Calculated properties

La₄O [#166] by SOGGA -> density of states within about 0.4 eV of the Fermi level 1.038 states/eV per atom
BaCuBi [#187], neutral vacancy on the Bi sublattice, 24-site supercell, all Δμ = 0 relative to the elemental phases by PBEsol -> defect formation energy 3.16 eV